HSE06 (relaxed in HSE06) + transition-state theory with r2SCAN prefactors predicts that an H-occupied O vacancy in amorphous In-W oxide with In:W = 14:1 (site average) (remark: a learned potential made the glass; not checked against measurements; only 6 of 12 sites gave a value; in r2SCAN it would probably ionise first at most sites) has a log10 rate constant (s⁻¹) at 100 °C for transfer of H from metal to oxygen forming OH, lowest-barrier path, charge state +1 of -3.8, a log10 rate constant (s⁻¹) at 250 °C for transfer of H from metal to oxygen forming OH, lowest-barrier path, charge state +1 of 1.0 and a log10 rate constant (s⁻¹) at 400 °C for transfer of H from metal to oxygen forming OH, lowest-barrier path, charge state +1 of 3.8.

r2SCAN predicts that Ti on Zr's site next to interstitial O in monoclinic ZrO2 in P21/c (charge +2) has a QTAIM charge of a single O atom 2.8 Å away from the defect centre of -1.28 e, a QTAIM charge of a single O atom 2.9 Å away from the defect centre of -1.27 e, a QTAIM charge of a single O atom 3.1 Å away from the defect centre of -1.28 e, a QTAIM charge of a single Zr atom 3.2 Å away from the defect centre of 2.66 e, a QTAIM charge of a single O atom 3.2 Å away from the defect centre of -1.27 e and a QTAIM charge of a single Zr atom 3.3 Å away from the defect centre of 2.66 e.

PBEsol ΔSCF on HSE06 geometries predicts that an Al atom (bonded to 3 N at 1.89 to 1.95 Å; 1.8 Å from the defect's centre; 5.8 Å into the Al0.25Ga0.75N from the interface at the metal face (0001) of Al0.25Ga0.75N) at an N vacancy (charge 0; spin moment 1 μB; 5.8 Å into the Al0.25Ga0.75N from the interface at the N face (000-1) of Al0.25Ga0.75N) in a stack of Al0.25Ga0.75N/Si3N4 heterostructure formed on the polar surfaces of Al0.25Ga0.75N (remark: atoms' shifts narrowly missed their lab check; one small model of the interface; the frozen core made Al's shifts 12% off in test molecules) has an Al 2p binding energy shift due to initial-state effects, relative to the line averaged over the Al0.25Ga0.75N interior before the defect is introduced of 0.48 eV and a final-state shift ΔE_fin(Al 2p) relative to the defect-free Al0.25Ga0.75N interior mean of -0.48 eV.

RPBE//rev-vdW-DF2 gives the reaction Ir(C2H4)2(Cp)* → Ir(cyclo[CCHCHCHCH])(C2H4)2* + H* on Ir(111) precovered with 5.0 O per nm² (slab cell with a surface area of 1.61 nm²) (remark: the barrier may be too low, as DFT didn't follow the whole path; any barrier to entering the layer is left out; no saddle, as the path falls straight to the products) a highest energy on the proposed pathway, relative to the vapor-phase reactant of 0.94 eV.

r2SCAN gives a missing Si atom close to the Si4O5N2/Si(001) heterointerface (Δz = 7.7 Å into Si from interface 1, site with coordination 4 (all Si)) (remark: one site in one model; one charge is only metastable; a nearby site is lower; a lower state of another sort isn't counted; the same calculation in HSE06 missed its lab check) an Et − Ev (+2/+1), Si of -0.32 eV.

transition-state theory on RPBE with PBEsol's prefactor gives Ta/V(110), single adatom at a close-packed step (remark: the same calculation in r2SCAN+rVV10 missed its lab check on barriers; the adatom is metastable, as it's lower once it enters or rearranges the surface) a terrace diffusion hop rate per path at 25 °C of 2.7e+08 s⁻¹, a terrace diffusion hop rate per path at 100 °C of 1.5e+09 s⁻¹, a terrace diffusion hop rate per path at 250 °C of 1.1e+10 s⁻¹ and a terrace diffusion hop rate per path at 400 °C of 3.2e+10 s⁻¹.

r2SCAN gives vacancy-assisted Al migration in iridium monosilicide in No. 62 (Si-site species + V_Si pair, cell setting with b < a < c) a Bader charge of Al in the lowest-energy configuration of 2.21 e, an Al magnetic moment in the lowest-energy configuration of 0 μB, a relaxation volume Ω_rel of the lowest-energy state of -3.1 Å3, a shortest Al–Ir interatomic distance in the most stable configuration of 2.48 Å and a shortest Al–Si interatomic distance in the most stable configuration of 2.73 Å.

r2SCAN on HSE06 geometries predicts that the Ga–Au complex (Ga_Si–Au_Si) in diamond cubic silicon (charge -1, spin 1/2, about Cs symmetry, nucleus: Si with 4 Si at 2.32 to 2.36 Å, 4.69 Å from the atom with the most spin, mean of 2 alike) (remark: the isotropic part lacks core polarization) has a Fermi-contact hyperfine coupling a for silicon-29 of -17.2 MHz and an anisotropic ²⁹Si hyperfine constant b (A∥ = a + 2b) of -2.67 MHz.